First-principles data

| Crystal | Case | Theory | Remark | Result |
|---|---|---|---|---|
| fivefold-coordinated site on GaF3(01-12) | ligand transfer F* + SiCl2(CH3)2 → Cl* + SiFCl(CH3)2, which hands Cl to a top Ga atom (originally bonded to 5 F), 2.01 nm² cell | r2SCAN+rVV10 | not checked against measurements | relative energy of the most stable bound configuration found, referenced to the separated reactants -2.07 eV |
| 5-coordinate surface site on α-AlF3(01-12) | ligand transfer F* + HI → I* + HF, which hands I to a top Al atom (originally bonded to 5 F), 1.92 nm² cell | ωB97M-V//r2SCAN+rVV10 | not checked against measurements | relative energy of the most stable bound configuration found, referenced to the separated reactants -1.07 eV; reaction energy from the most stable bound state found to the separated products 1.55 eV |
| HfF4(100) | ligand transfer F* + Al(CH3)3 → CH3* + AlF(CH3)2, which hands CH3 to a top Hf atom (originally bonded to 6 F; already with 1 CH3 in place of as many F), 1.52 nm² cell | HSE06-D3(BJ)//r2SCAN+rVV10 | not checked against measurements | relative energy of the most stable bound configuration found, referenced to the separated reactants -1.38 eV |